Within r2SCAN + harmonic transition-state theory, a Si dangling bond (backed by three C) near the interface of nitrided SiO2 on the polar faces of 4H-SiC (0.7 Å into the 4H-SiC from interface 1, the Si face, (0001), of 4H-SiC against nitrided SiO2, total charge +1, reaction: Si-H + H on an anion → bare Si + H2) (remark: one path at one site in one model; only H's modes are counted; no tunnelling; the same calculation in HSE06 missed its lab check) is found to have a deuterium kinetic isotope effect (k_H/k_D) on the forward rate constant at 125 °C of 3.6 and a deuterium kinetic isotope effect (k_H/k_D) on the forward rate constant at 400 °C of 2.2.